Simulation summary

crystal & symmetry & system & functional & work function Φ [eV] \\
\hline
cubic YScZnIn & F$\bar{4}$3m, cubic & (110) facet, d$_{slab}$ = 10.0 Å & DFT-LDA & 4.02 \\
orthorhombic V$_4$WRu & Cmmm, orthorhombic & (100) facet, d$_{slab}$ = 4.2 Å & DFT (r2SCAN) & 4.63 \\